Within HSE06, the zinc(II) oxide(110) surface in I4/m (17.4 Å thick) is found to have an average distance from each atom to its closest neighbor of 1.910 Å, a film thickness t from the outermost nuclear positions of 15.37 Å and a shortest interatomic contact of 1.887 Å.

Within r²SCAN, the Mg2RhAl3(10-10) surface in P63/mmc (4.5 Å thick) is found to have an average distance from each atom to its closest neighbor of 2.696 Å, a film thickness t from the outermost nuclear positions of 3.102 Å and a shortest interatomic contact of 2.598 Å.

Within r²SCAN, the (101) surface of La2Sb in P4/nmm (4.1 Å film) is found to have an average distance from each atom to its closest neighbor of 3.062 Å, a film thickness t from the outermost nuclear positions of 2.047 Å and a shortest interatomic contact of 2.988 Å.

the IrPdGe(100) surface in P4/nmm (9.6 Å thick) was studied in r²SCAN, where its average distance from each atom to its closest neighbor equals 2.440 Å, its film thickness t from the outermost nuclear positions equals 8.003 Å and its shortest interatomic contact equals 2.382 Å.

The (001) surface of AgSbS2 in P2/c (5.4 Å film) was studied in HSE06, where its average distance from each atom to its closest neighbor equals 2.457 Å, its film thickness t from the outermost nuclear positions equals 3.074 Å and its shortest interatomic contact equals 2.364 Å.

Within PBEsol, the Ir3Co(100) surface in Imm2 (8.1 Å thick) is found to have an average distance from each atom to its closest neighbor of 2.521 Å, a film thickness t from the outermost nuclear positions of 6.525 Å and a shortest interatomic contact of 2.436 Å.

Within r²SCAN, the La4AsTe3(10-10) surface in R-3m (6.4 Å thick) is found to have an average distance from each atom to its closest neighbor of 3.073 Å, a film thickness t from the outermost nuclear positions of 9.555 Å and a shortest interatomic contact of 2.870 Å.

Within r²SCAN, the (110) surface of ScZr3Cu4 in P4/mmm (9.1 Å film) is found to have an average distance from each atom to its closest neighbor of 2.653 Å, a film thickness t from the outermost nuclear positions of 7.344 Å and a shortest interatomic contact of 2.630 Å.

The (010) surface of Fr2Na3I5 in C2/m (7.4 Å film) was studied in PBEsol, where its average distance from each atom to its closest neighbor equals 3.178 Å, its film thickness t from the outermost nuclear positions equals 5.261 Å and its shortest interatomic contact equals 2.930 Å.

Within r²SCAN, the RhGa3(100) surface in P42/mnm (16.2 Å thick) is found to have an average distance from each atom to its closest neighbor of 2.436 Å, a film thickness t from the outermost nuclear positions of 14.95 Å and a shortest interatomic contact of 2.362 Å.

Within PBEsol, a (110) film of Ta2W (about 9 Å thick ({611} on the underlying cubic axes), with Mn for the outermost W) is found to have an average distance from each atom to its closest neighbor of 2.634 Å, a distance between the outermost atomic planes of 8.306 Å and a nearest-neighbour distance from a substitution site to the rest of the slab of 2.526 Å.

Within r²SCAN, the Nb4Ru5Ni(110) surface in C2/m (8.0 Å thick) is found to have an average distance from each atom to its closest neighbor of 2.510 Å, a film thickness t from the outermost nuclear positions of 6.864 Å and a shortest interatomic contact of 2.374 Å.

Within PBEsol, the SrMnNiAs2(100) surface in I-4m2 (8.0 Å thick) is found to have an average distance from each atom to its closest neighbor of 2.481 Å, a film thickness t from the outermost nuclear positions of 6.471 Å and a shortest interatomic contact of 2.269 Å.

the BaAuSn(100) surface in Imm2 (9.9 Å thick) was studied in r²SCAN, where its average distance from each atom to its closest neighbor equals 2.985 Å, its film thickness t from the outermost nuclear positions equals 7.815 Å and its shortest interatomic contact equals 2.751 Å.

Within r²SCAN, the Sc2RuSn(110) surface in P4/mmm (9.1 Å thick) is found to have an average distance from each atom to its closest neighbor of 2.798 Å, a film thickness t from the outermost nuclear positions of 7.260 Å and a shortest interatomic contact of 2.584 Å.

A film, in (11-20) orientation, of YNi2Ga (~12 Å thick, indexed on the ordered crystal's axes, outermost Ga replaced by Al) was studied in PBEsol, where its average distance from each atom to its closest neighbor equals 2.468 Å, its distance between the outermost atomic planes equals 10.26 Å and its nearest-neighbour distance from a substitution site to the rest of the slab equals 2.418 Å.

the HfZrSn2S8(100) surface in I-4m2 (8.3 Å thick) was studied in HSE06, where its average distance from each atom to its closest neighbor equals 2.439 Å, its film thickness t from the outermost nuclear positions equals 7.494 Å and its shortest interatomic contact equals 2.375 Å.

Within r²SCAN, the MgZnSSe(11-20) surface in R3m (6.0 Å thick) is found to have an average distance from each atom to its closest neighbor of 2.341 Å, a film thickness t from the outermost nuclear positions of 4.298 Å and a shortest interatomic contact of 2.241 Å.

the BiAs3Se6(010) surface in P21/m (7.7 Å thick) was studied in PBEsol, where its average distance from each atom to its closest neighbor equals 2.460 Å, its film thickness t from the outermost nuclear positions equals 6.629 Å and its shortest interatomic contact equals 2.339 Å.

Within PBEsol, a (11-20) film of ZrTa2WC4 (about 8 Å thick, with Nb for the outermost Ta) is found to have an average distance from each atom to its closest neighbor of 2.116 Å, a distance between the outermost atomic planes of 6.386 Å and a nearest-neighbour distance from a substitution site to the rest of the slab of 2.080 Å.

Within HSE06, the (010) surface of BaSr5O6 in C2/m (11.0 Å film) is found to have an average distance from each atom to its closest neighbor of 2.429 Å, a film thickness t from the outermost nuclear positions of 9.094 Å and a shortest interatomic contact of 2.403 Å.

The (010) surface of PtPdTeSe3 in Pc (6.0 Å film) was studied in PBEsol, where its average distance from each atom to its closest neighbor equals 2.466 Å, its film thickness t from the outermost nuclear positions equals 5.563 Å and its shortest interatomic contact equals 2.423 Å.

Within r²SCAN, the Sr2Pt2In(010) surface in C2/c (8.9 Å thick) is found to have an average distance from each atom to its closest neighbor of 2.791 Å, a film thickness t from the outermost nuclear positions of 7.702 Å and a shortest interatomic contact of 2.645 Å.

Within HSE06, the (11-20) surface of Y2CS in P63/mmc (3.7 Å film) is found to have an average distance from each atom to its closest neighbor of 2.356 Å, a film thickness t from the outermost nuclear positions of 2.111 Å and a shortest interatomic contact of 2.221 Å.

Within HSE06, the Na3Tl2Br5(100) surface in C2/m (18.9 Å thick) is found to have an average distance from each atom to its closest neighbor of 2.944 Å, a film thickness t from the outermost nuclear positions of 17.46 Å and a shortest interatomic contact of 2.705 Å.

the Pb4S3Se(100) surface in Pmmn (10.5 Å thick) was studied in r²SCAN, where its average distance from each atom to its closest neighbor equals 2.865 Å, its film thickness t from the outermost nuclear positions equals 8.544 Å and its shortest interatomic contact equals 2.798 Å.

Within r²SCAN, the Ni2Cu(001) surface in C2/c (8.1 Å thick) is found to have an average distance from each atom to its closest neighbor of 2.425 Å, a film thickness t from the outermost nuclear positions of 6.193 Å and a shortest interatomic contact of 2.396 Å.

the Sc4ZrN4(001) surface in I4/m (8.9 Å thick) was studied in r²SCAN, where its average distance from each atom to its closest neighbor equals 2.167 Å, its film thickness t from the outermost nuclear positions equals 6.846 Å and its shortest interatomic contact equals 2.146 Å.

the LaMnSi(100) surface in P4/nmm (6.0 Å thick) was studied in PBEsol, where its average distance from each atom to its closest neighbor equals 2.506 Å, its film thickness t from the outermost nuclear positions equals 4.474 Å and its shortest interatomic contact equals 2.324 Å.

the samarium(III) oxide(0001) surface in P-3m1 (5.8 Å thick) was studied in PBEsol, where its average distance from each atom to its closest neighbor equals 2.315 Å, its film thickness t from the outermost nuclear positions equals 4.040 Å and its shortest interatomic contact equals 2.251 Å.

the Mg2Ag3In(10-10) surface in P-3m1 (12.2 Å thick) was studied in r²SCAN, where its average distance from each atom to its closest neighbor equals 2.791 Å, its film thickness t from the outermost nuclear positions equals 10.53 Å and its shortest interatomic contact equals 2.695 Å.

the LiErS2(11-20) surface in R-3m (3.9 Å thick) was studied in PBEsol, where its average distance from each atom to its closest neighbor equals 2.417 Å, its film thickness t from the outermost nuclear positions equals 2.074 Å and its shortest interatomic contact equals 2.381 Å.